Calculated properties

Task: estimate the r2SCAN result for LaZr4Se8 (R-3m).
Answer: magnetization M 0.0 μ_B/atom

Q: What does optB86b-vdW give for Ba2PtCu (R3m)?
A: The magnetization M is 0.0 μ_B/atom.

Task: estimate the r2SCAN result for Bi8La10O27 (No. 1).
Answer: magnetization M 0.0 μ_B/atom

Task: estimate the r2SCAN result for OsYB2 (No. 62).
Answer: magnetization M 0.0 μ_B/atom

Q: What does r2SCAN give for GaBa4O (No. 63) (remark: the magnetic order is undecided)?
A: The magnetization M is 0.0 μ_B/atom.

Task: estimate the r2SCAN+rVV10 result for MnBa2S3 (No. 62).
Answer: magnetization M 0.0 μ_B/atom

Task: estimate the r2SCAN result for alpha′-InAg3.
Answer: magnetization M 0.0 μ_B/atom

Q: What does PBEsol give for GaHfCu2 (No. 194)?
A: The magnetization M is 0.0 μ_B/atom.

Task: estimate the r2SCAN+rVV10 result for InLa3Te6 (No. 11).
Answer: magnetization M 0.0 μ_B/atom

Task: estimate the PBEsol result for Sr5Ge2Bi (No. 140).
Answer: magnetization M 0.0 μ_B/atom

Q: What does r2SCAN give for NiAs-type MgPo (P63/mmc)?
A: The magnetization M is 0.0 μ_B/atom.

Q: What does r2SCAN give for Ba2Hg3Tl3 (P-6m2)?
A: The magnetization M is 0.0 μ_B/atom.

Task: estimate the HSE06 result for In2TeO6 (P321).
Answer: magnetization M 0.0 μ_B/atom

Q: What does r2SCAN give for monoclinic MoGd2O6 (remark: the magnetic order is undecided)?
A: The magnetization M is 0.0 μ_B/atom.

Task: estimate the r2SCAN result for Hf2La2O5S2 (No. 139).
Answer: magnetization M 0.0 μ_B/atom

Task: estimate the r2SCAN result for Ni2Y7Te2 (No. 44) (remark: the magnetic order is undecided).
Answer: magnetization M 0.1 μ_B/atom